| compound | system | functional | remark | result |
|---|---|---|---|---|
| V_Ga near the interface of SiO$_2$ on the polar faces of GaN | GaN (0001) Ga-face against SiO$_2$, interface 1, 0.6 Å into GaN, site bonded to 3 N + 1 O | HSE06 | one site in one model; includes a wider rearrangement of the stack; the carrier is trapped on other atoms nearby; not converged with the cell's size; this method missed its lab check | effective Hubbard correlation energy U of the defect at charge +3 1.65 eV; effective Hubbard correlation energy U of the defect at charge +2 -0.74 eV |
| interstitial-type Si defect near the boundary of a SiO$_2$ layer on Si$_3$N$_4$ | a-Si$_3$N$_4$, 2.3 Å from interface 1, bonding 2 N (charge +2) / 1 N + 3 Si (charge -2) | HISS | one site in one model; includes a wider rearrangement of the stack; the defect moves or rebonds away from this site; not converged with the cell's size; the same calculation in HSE06 missed its lab check | effective Hubbard correlation energy U of the defect at charge -1 0.32 eV |
| V_Ga near the interface of Al$_2$SiO$_5$ with the (0001) face of GaN | GaN side of interface 1, the Ga-face (0001) of GaN facing Al$_2$SiO$_5$, 6.1 Å in, 4 N neighbours | HISS | one site in one model; the defect moves or rebonds away from this site; a broken-symmetry spin state; the same calculation in HSE06 missed its lab check | effective Hubbard correlation energy U of the defect at charge +1 0.49 eV |
| interstitial O in amorphous In-Ga-Zn oxide (In:Ga:Zn = 1:3:2) | at a site where it rests at charge 0 as a peroxide ion, with O bonded to Ga at 1.92 Å, Zn at 2.12 Å, and O bonded to Ga at 1.89 Å, Zn at 2.00 Å | r2SCAN | a learned potential made the glass; not checked against measurements, and a related check on crystals missed; a single hole may be bound too weakly; one site in one model; includes a lasting rearrangement of the glass | effective U parameter (correlation energy) -0.55 eV |
| interstitial hydrogen near the interfaces of a Hf$_{0.5}$Zr$_{0.5}$O$_2$/SiO$_2$ bilayer dielectric on Si(001) | 0.7 Å into the amorphous SiO2 from interface 2, the first interface of SiO2 with Hf0.5Zr0.5O2, bonded to 1 O at charge +1, bonded to 1 Hf + 1 Zr at charge -1 | HSE06 | one site in one model; the H stays a proton, with its electrons on the stack's own atoms; its depth differs with its charge; this method missed its lab check | effective Hubbard correlation energy U of the defect at charge 0 -2.12 eV |
| Si vacancy near the SiO$_2$/4H-SiC(1-100) interface | 1.0 Å from interface 1 inside the 4H-SiC, coordinated by 3 C and 1 O | r2SCAN | one site in one model; the defect moves or rebonds away from this site; includes a wider rearrangement of the stack; not converged with the cell's size; the same calculation in HSE06 missed its lab check | effective Hubbard correlation energy U of the defect at charge +2 0.93 eV |
| silicon monovacancy near the interface of Si$_2$N$_2$O with the (001) face of silicon | site with 4 bonded Si neighbours, 2.3 Å into Si from interface 1 | HSE06 | one site in one model; a nearby site is lower; a lower state of another sort isn't counted; includes a wider rearrangement of the stack; this method missed its lab check | effective Hubbard correlation energy U of the defect at charge 0 1.00 eV |
| O-vacancy defect close to the Al$_2$O$_3$-on-GaAs(001) interface (GaAs termination: As) | located 4.7 Å into the amorphous Al$_2$O$_3$ film from interface 1, the upper As-terminated (001) GaAs surface, bonded to 2 Al atoms | HISS | one site in one model; a lower structure may be missing; the same calculation in HSE06 missed its lab check | effective Hubbard correlation energy U of the defect at charge +1 -0.69 eV |
| self-trapped holes (a peroxide at charge +2) in amorphous Ga-Zn oxide (Ga:Zn = 1:2) | within a few Å of an O site at the valence band maximum, originally coordinated to four Zn atoms at 1.94, 1.95, 1.99 and 2.04 Å | HSE06 (relaxed in HSE06) | a learned potential made the glass; not checked against measurements, and a related check on crystals missed; one site in one model | effective U parameter (correlation energy) -0.04 eV |
| V_O defect in the interface region of GeO$_2$ on Ge(111) | layer: amorphous GeO$_2$, distance from interface 1: 0.6 Å, bonded atoms: 2 Ge | r2SCAN | one site in one model; not converged with the cell's size; the same calculation in HSE06 missed its lab check | effective Hubbard correlation energy U of the defect at charge +1 -0.97 eV |
| interstitial O near the interface of amorphous Al2O3 on amorphous SiO2 | 5.5 Å into the amorphous Al2O3 from interface 2, bonded to 1 O at charge +2, bonded to 2 Al at charge -2 | HSE06 | one site in one model; includes a wider rearrangement of the stack; the defect moves or rebonds away from this site; not converged with the cell's size; its depth differs with its charge; this method missed its lab check | effective Hubbard correlation energy U of the defect at charge 0 1.32 eV; effective Hubbard correlation energy U of the defect at charge -1 -1.08 eV |
| near-interface La_Al in an a-Al$_2$O$_3$/a-InGa$_3$Zn$_2$O$_8$ stack | layer: amorphous InGa$_3$Zn$_2$O$_8$, distance from interface 1: 0.4 Å, bonded atoms: 5 O | TASK | one site in one model; includes a wider rearrangement of the stack; involves a charge at which the stack's own anions bond to each other; not converged with the cell's size | effective Hubbard correlation energy U of the defect at charge +1 -1.46 eV |
| an interstitial O2 molecule in amorphous In-Ga oxide (In:Ga = 3:1) | at a site beside a void where it rests at charge 0 as a triplet O2 molecule, with O bonded to no metal, and O bonded to no metal | r2SCAN | a learned potential made the glass; not checked against measurements, and a related check on crystals missed; one site in one model | effective U parameter (correlation energy) 0.08 eV |
| a Ga vacancy near the interface of pseudomorphic Al0.25Ga0.75N on GaN(0001) | 6.2 Å into the GaN from interface 1, the Ga face, (0001), of GaN against Al0.25Ga0.75N, at a site bonded to 4 N | r2SCAN | one site in one model; the defect moves or rebonds away from this site; a broken-symmetry spin state; the same calculation in HSE06 missed its lab check | effective Hubbard correlation energy U of the defect at charge +2 -0.37 eV; effective Hubbard correlation energy U of the defect at charge +1 0.09 eV |
| P vacancy near the pseudomorphic In$_{0.5}$Ga$_{0.5}$P/GaAs(001) interface | at a depth of 3.5 Å in the In$_{0.5}$Ga$_{0.5}$P from interface 1, with 2 Ga + 2 In as nearest neighbors | TASK | one site in one model; the same calculation in HSE06 missed its lab check | effective Hubbard correlation energy U of the defect at charge 0 0.11 eV |
| oxygen interstitial near the heterointerface of an amorphous HfO$_2$ film on amorphous In$_2$O$_3$ | at a depth of 6.8 Å in amorphous In$_2$O$_3$ from interface 1, bonded to 1 In + 2 O for q = +2 and to 4 In for q = -2 | HISS | one site in one model; includes a wider rearrangement of the stack; the defect moves or rebonds away from this site; not converged with the cell's size; its depth differs with its charge; the same calculation in HSE06 missed its lab check | effective Hubbard correlation energy U of the defect at charge 0 1.94 eV; effective Hubbard correlation energy U of the defect at charge -1 -1.69 eV |